Computed values

bcc Mo Σ3(111)[1-10] symmetric tilt grain boundary with interstitial B, GB coverage of one B atom per 0.17 nm², uniaxial strain along the GB normal at 0 K with no lateral strain, 30-site bicrystal supercell, shortest dimension 4.5 Å, 14 Å between GBs, zero strain at the solute-free bicrystal length, positive in tension / r2SCAN / normal stress (at 0% strain): -11.6 GPa / normal stress (at 3% strain): 2.0 GPa / normal stress (at 6% strain): 13.0 GPa / normal stress (at 9% strain): 21.5 GPa / normal stress (at 12% strain): 27.0 GPa / normal stress (at 15% strain): 30.9 GPa